Calculated properties

1. monoclinic LiMn(SO$_4$)(OH) [P2$_1$/c]: r2SCAN+U size of the Mn NMR quadrupolar coupling C$_Q$ 40.1 MHz, position of the highest-frequency peak in the manganese NQR spectrum 10.8 MHz, electric field gradient V$_{zz}$ at H 3.82 ×10²¹ V/m², asymmetry parameter of the electric field gradient at H 0.01, size of the H NMR quadrupolar coupling C$_Q$ 0.264 MHz, position of the highest-frequency peak in the hydrogen NQR spectrum 0.199 MHz
2. monoclinic U$_2$VS$_6$ [P2$_1$/c]: r2SCAN average QTAIM charge of U 2.15 e, average QTAIM charge of V 1.55 e, average QTAIM charge of S -0.98 e
3. orthorhombic Nb$_2$Pd [Fmmm]: r2SCAN density of electronic states at ε$_F$ 0.66 per eV per atom
4. monoclinic Eu$_2$YbNbO$_6$ [P2$_1$/c]: r2SCAN mean Eu Bader volume 17.0 Å3, mean Yb Bader volume 12.5 Å3, mean Nb Bader volume 9.0 Å3, mean O Bader volume 13.6 Å3
5. tetragonal Cu$_5$Zn$_2$Si [I4/mmm]: r2SCAN mean atomic volume 12 Å^3/atom
6. CaBO2(OH) [P21/c]: r2SCAN bulk modulus 78 GPa
7. trigonal Tl$_6$MnI$_8$ [P$\bar{3}$1m]: r2SCAN+U+rVV10 mean Tl Bader volume 32.9 Å3, mean Mn Bader volume 14.0 Å3, mean I Bader volume 45.0 Å3
8. triclinic C$_{14}$H$_6$BiClN$_2$O$_4$ [P$\bar{1}$]: r2SCAN+rVV10 calculated minimum direct band gap 2.47 eV, calculated E$_{gap}$ with SO coupling 2.40 eV
9. Ba2Mg2Al15 [R-3m]: r2SCAN mean atomic volume 20 Å^3/atom
10. orthorhombic LaRh$_2$In$_5$ [Immm]: r2SCAN PDOS(E$_F$) of lanthanum 5d orbitals per eV per atom of La 0.50, PDOS(E$_F$) of lanthanum 4f orbitals per eV per atom of La 0.11, PDOS(E$_F$) of rhodium 4d orbitals per eV per atom of Rh 0.52, PDOS(E$_F$) of indium 5s orbitals per eV per atom of In 0.038, PDOS(E$_F$) of indium 5p orbitals per eV per atom of In 0.32
11. monoclinic KGe(CO$_3$)(PO$_4$) [P2$_1$]: r2SCAN+SOC valence-band spin splitting 0.00 meV, conduction band spin-splitting energy 0.00 meV
12. orthorhombic Ba$_5$Al$_2$S$_8$ [Cmce]: HSE06 calculated minimum direct band gap 3.65 eV, calculated E$_{gap}$ with SO coupling 3.65 eV
13. triclinic C$_9$H$_{14}$ClNO$_4$S$_2$ [P$\bar{1}$]: r2SCAN+rVV10 minimum hydrogen–nitrogen bond distance d$_{min}$ 1.03 angstrom, minimum carbon–hydrogen bond distance d$_{min}$ 1.08 angstrom, C–C nearest-neighbor distance 1.39 angstrom, minimum oxygen–sulfur bond distance d$_{min}$ 1.45 angstrom, minimum carbon–chlorine bond distance d$_{min}$ 1.73 angstrom
14. monoclinic Cu$_2$F$_3$ [C2/c]: r2SCAN magnetic moment at the Cu site 0.42 μB
15. orthorhombic La$_5$Ge$_3$N$_9$ [Aea2]: r2SCAN minimum germanium–nitrogen bond distance d$_{min}$ 1.82 angstrom, minimum lanthanum–nitrogen bond distance d$_{min}$ 2.36 angstrom
16. Hf3Cu2Zn4 [C2/m]: r2SCAN CIE L* 77, color coordinate a* 1, CIELAB yellow-blue coordinate b* 9, CIELAB chroma C* 9
17. triclinic Co$_6$O$_5$F$_7$ [P1]: r2SCAN+U elastic stiffness constant C$_{11}$ 222 GPa, elastic stiffness constant C$_{12}$ 130 GPa, elastic stiffness constant C$_{13}$ 115 GPa, elastic stiffness constant C$_{22}$ 209 GPa, elastic stiffness constant C$_{23}$ 91.1 GPa, elastic stiffness constant C$_{33}$ 251 GPa
18. cubic LaCu$_3$Ni$_4$O$_{12}$ [Im$\bar{3}$]: r2SCAN+U ħω_p (intraband, unscreened) 2.45 eV, total solar absorptance of an opaque surface 62 %, light transmittance τ$_v$ of a 10 nm layer 57 %, average interband dielectric loss factor ε″ over the 800–2500 nm band 14
19. orthorhombic YbRu$_2$Al$_{10}$ [Cmcm]: r2SCAN average QTAIM charge of Yb 1.34 e, average QTAIM charge of Ru -5.39 e, average QTAIM charge of Al 0.94 e
20. tetragonal SrLaZn$_2$ [P4/mmm]: r2SCAN (remark: metallic, and in good metals electrons carry most of the heat) Pugh ratio (K/G) 1.57, longitudinal sound velocity 3.58 km s⁻¹, transverse wave speed c$_T$ 2.10 km s⁻¹, average acoustic velocity 2.33 km s⁻¹, Debye temperature 229 K, minimum lattice thermal conductivity 0.47 W m⁻¹ K⁻¹
21. tetragonal La$_5$BiTe$_4$ [I4/mmm]: r2SCAN+rVV10 average QTAIM charge of La 1.51 e, average QTAIM charge of Bi -1.62 e, average QTAIM charge of Te -1.48 e
22. 9M-BaIrO$_3$: HSE06 calculated minimum direct band gap 0.53 eV [experiment: BaIrO3 (9R, C2/m): optical gap = 0.15 eV (single crystal, approximate, gap opening below the 180 K magnetic transition)]
23. cubic Ti$_4$P$_3$ [I$\bar{4}$3d]: r2SCAN ħω_p (intraband, unscreened) 3.02 eV, position of the lowest plasmon resonance 20.38 eV, plasmonic figure of merit −ε′/ε″ at 633 nm 0.28, total solar absorptance of an opaque surface 43 %, light transmittance τ$_v$ of a 10 nm layer 33 %, average interband dielectric loss factor ε″ over the 800–2500 nm band 42
24. triclinic Li$_3$Ga(BO$_3$)$_2$ [P$\bar{1}$]: r2SCAN hydrostatic pressure coefficient of the energy gap 80.4 meV/GPa, calculated change in band gap per unit volumetric strain -4.58 eV, calculated volume deformation potential of the minimum direct band gap -4.06 eV, hydrostatic bulk modulus 56.9 GPa